Calculated properties

[DFT-HSE06] Bi2Sr2O7 (#74), -2.4% axial strain along [001] at fixed cross-section (remark: without LO-TO splitting): highest phonon wavenumber at q = 0 (without LO–TO splitting) = 726 cm-1
[LAK] HgTl2PbBr4 (C2/m), -2.25% biaxial strain in the (010) plane: theoretical smallest direct gap = 2.791 eV
[DFT-PBEsol] VMo2C2 (#166), at the lattice parameters of Ta2VC2: density of states within about 0.2 eV of the Fermi energy = 0.696 states/eV per atom, polarization-averaged intraband plasma energy = 5.510 eV, ab-plane unscreened plasma frequency = 5.879 eV, intraband plasma frequency ωp (E ∥ c) = 4.687 eV, ρ × λ (directional average) = 7.685 10⁻¹⁶ Ω m², ρ0λ within the basal plane = 6.902 10⁻¹⁶ Ω m²
[DFT-PBEsol] silicon dioxide (#20), shear strain of +3.6% between the [100] and [010] directions: E_strain = 1.193 meV/atom, σ_shear = 0.792 GPa
[DFT-HSE06] TaWPt6 (P-6m2): formation energy per atom = -0.57 eV per atom
[r2SCAN+rVV10] Ti3S5Te (#157): theoretical energy band gap = 0.00 eV
[DFT-PBEsol] SrMoF6 (I4/m): volume per atom = 20.5 Å3/atom
[DFT-r2SCAN] AlRuMn (#129), at the lattice parameters of MnFeAl: wavenumber of the lowest-lying optical phonon at the Brillouin zone centre (negative if imaginary) = 164.4 cm-1